Formula	Case	Method	Remark	Barrier to hop into a neighbouring Ru vacancy [eV]
Y on Ru's site in amorphous Ru46W28N26	mean over sites	DFT-r2SCAN	not checked against measurements; a learned potential made the glass; the glass settled further at some sites; only 1 site gave a value; sites were chosen for an easy hop of the host's atom	0.45